compound	system	functional	remark	result
a-Si3N4 with 4.3 NH2/nm² and 4.3 NH/nm²	B atom (in B2H6; bonded to 4 H) of reacted B2H6 (rearranged), coverage 0.86 × 10¹⁴ cm⁻²	HSE06 ΔSCF on r²SCAN+rVV10 geometries	its lab check passed, but had no case like this; one small patch, and a learned potential made the glass; the surface is metastable, as it has a lower form; other products may be lower	B 1s core-level binding energy (CLBE, from the surface's pre-adsorption vacuum level, aligned to one measured peak) 192.17 eV
gaseous triethylborane (BEt3)	B atom (bonded to 3 C), gas phase, single molecule	PBEsol ΔSCF on r²SCAN+rVV10 geometries	-	B 1s core ionization energy (vacuum-level reference, calibrated using one measured peak) 195.54 eV; B 1s binding energy shift relative to B bonded to 3 Cl in gas-phase BCl3 -4.44 eV
clean Si-Co-Si trilayer-terminated CoSi2(111)	B atom (in B2H5; bonded to 4 H and B) of reacted B2H6 (split into B2H5 (on Co and Si) and H (on Co)), coverage 0.91 × 10¹⁴ cm⁻²	r²SCAN ΔSCF on r²SCAN+rVV10 geometries	its lab check passed, but had no case like this; other products may be lower	B 1s core-level binding energy relative to EF (calibrated against one experimental peak) 189.44 eV
a-SiO2 with OH coverage of 4.1 nm⁻²	B atom (in BCl2; bonded to 2 Cl, and to O of the surface) of the adsorbed product of the step O-H* + BCl3 → O-BCl2* + HCl, coverage 0.69 × 10¹⁴ cm⁻²	r²SCAN ΔSCF on r²SCAN+rVV10 geometries	its lab check passed, but had no case like this; one small patch, and a learned potential made the glass; the surface is metastable, as it has a lower form; the product may have lower forms	B 1s core-level binding energy (CLBE, from the surface's pre-adsorption vacuum level, aligned to one measured peak) 199.40 eV
adsorbate-free Si(100) with buckled Si-Si dimers in a p(2×2) arrangement	B atom (bonded to 3 C, and to Si of the surface) of intact adsorbed BMe3, coverage 0.85 × 10¹⁴ cm⁻²	HSE06 ΔSCF on r²SCAN+rVV10 geometries	its lab check passed, but had no case like this; at best metastable, as a reacted form is lower	B 1s core-level binding energy (CLBE, from the surface's pre-adsorption vacuum level, aligned to one measured peak) 191.86 eV
Ru(0001), with a quarter layer of O in hcp hollows (2×2)	B atom (bonded to 3 H, and to 3 Ru of the surface) of intact adsorbed BH3, coverage 0.99 per nm²	RPBE ΔSCF on r²SCAN+rVV10 geometries	its lab check passed, but had no case like this; at best metastable, as a reacted form is lower	B 1s core-level binding energy relative to EF (calibrated against one experimental peak) 188.72 eV
clean (110) surface of tungsten	B atom (in BH2; bonded to 2 H, and to 4 W of the surface) of reacted B2H6 (split into BH3 (on W), BH2 (on W) and H (on W)), coverage 0.88 × 10¹⁴ cm⁻²	PBEsol ΔSCF on r²SCAN+rVV10 geometries	its lab check passed, but had no case like this; other products may be lower	B 1s core-level binding energy relative to EF (calibrated against one experimental peak) 188.59 eV
amorphous InGaZnO4 with 6.9 OH per nm²	B atom (in B2H5; bonded to 3 H and B, and to O of the surface) of reacted B2H6 (split into B2H5 (on O) and H (on Ga)), coverage 0.86 per nm²	HSE06 ΔSCF on r²SCAN+rVV10 geometries	its lab check passed, but had no case like this; one small patch, and a learned potential made the glass; the surface is metastable, as it has a lower form; other products may be lower	B 1s core-level binding energy (CLBE, from the surface's pre-adsorption vacuum level, aligned to one measured peak) 196.61 eV